DFT-r2SCAN run on AgF2 in Immm finished: formation energy = -1.28 eV/atom [lab value: AgF2 (Pbca): formation enthalpy -370 kJ/mol, or -1.28 eV/atom (298 K)]
r2SCAN+rVV10 run on Mn2ZrYC2 in No. 115 finished: formation energy = -0.38 eV/atom
DFT-r2SCAN run on AgCaSrF5 in No. 63 finished: formation energy = -3.45 eV/atom
DFT-r2SCAN run on NbCoSr3N4 in No. 2 finished: formation energy = -1.01 eV/atom
DFT-r2SCAN run on HfFe4Si2 in Pnnm finished: formation energy = -0.38 eV/atom
DFT-r2SCAN run on Pt3RhO5 in P2/m finished: formation energy = -0.58 eV/atom
r2SCAN+U run on AgMg3Fe2O10B2 in No. 55 finished: formation energy = -2.27 eV/atom
r2SCAN+rVV10 run on PtWSe4 in P312 finished: formation energy = -0.51 eV/atom
DFT-r2SCAN run on Ta3CoB4 in P21/m finished: formation energy = -0.65 eV/atom
r2SCAN+rVV10 run on TaFe3Se5 in No. 2 finished: formation energy = -0.54 eV/atom
DFT-HSE06 run on WTa3TiB5O20 in No. 44 finished: formation energy = -2.67 eV/atom
r2SCAN+U+rVV10 run on MgCo2Si4O10F2 in P-1 finished: formation energy = -2.82 eV/atom
DFT-r2SCAN run on Co6Ta6Si in No. 194 finished: formation energy = -0.27 eV/atom
r2SCAN+rVV10 run on HfPtTeSe6 in No. 10 finished: formation energy = -0.59 eV/atom
r2SCAN+U run on Ga2CrO5 in C2/m finished: formation energy = -2.10 eV/atom
DFT-r2SCAN run on In2SiO3 in P1, no spin finished: formation energy = -1.97 eV/atom
r2SCAN+rVV10 run on AgGaSnO2 in P2/m finished: formation energy = -1.27 eV/atom
r2SCAN+rVV10 run on RuMn3TiP4 in No. 12 finished: formation energy = -0.70 eV/atom
DFT-r2SCAN run on Fe4Al2O9 in P-3c1 finished: formation energy = -2.19 eV/atom
DFT-r2SCAN run on Al3Pt2V in No. 123 finished: formation energy = -0.75 eV/atom
DFT-r2SCAN run on Li3Cd8VS12 in P-4 finished: formation energy = -0.93 eV/atom
DFT-r2SCAN run on V3CP in No. 62 finished: formation energy = -0.75 eV/atom
r2SCAN+U run on bixbyite-type titanium(III) oxide finished: formation energy = -3.15 eV/atom [lab value: Ti2O3 (β, R-3c): formation enthalpy -1520.9 kJ/mol (298 K)]
DFT-r2SCAN run on Ga7Ni12GeAs4 in No. 6 finished: formation energy = -0.32 eV/atom
DFT-r2SCAN run on ordered BeZr0.5Ti0.5O3 in No. 148 finished: formation energy = -3.17 eV/atom
DFT-r2SCAN run on SrFeZnGeAs in P4/nmm finished: formation energy = -0.48 eV/atom
DFT-r2SCAN run on TiPt3K2I6Cl6 in No. 12 finished: formation energy = -1.09 eV/atom
DFT-r2SCAN run on Mg2Y2BaC3 in No. 139 finished: formation energy = 0.21 eV/atom
r2SCAN+U run on CoYB2O6 in No. 60 finished: formation energy = -2.58 eV/atom
DFT-r2SCAN run on FeMnCeB6 in No. 12 finished: formation energy = -0.54 eV/atom
DFT-r2SCAN run on Cu2Mn2C in No. 164 finished: formation energy = 0.07 eV/atom
DFT-r2SCAN run on TiSrC in No. 129 finished: formation energy = -0.23 eV/atom